First-principles data

Calculations on monoclinic Na<sub>2</sub>AgTl<sub>3</sub>S<sub>6</sub> in C2/m, No. 12 with PBEsol yield a volume of 21.2 Å³ per atom.